Simulation summary

DFT (r2SCAN) predicts that BaO<sub>6</sub>SrTi<sub>2</sub> (Fm-3m, cubic) (remark: doubtful) has a directionally averaged hole effective mass (harmonic mean) of 1.151 m_0.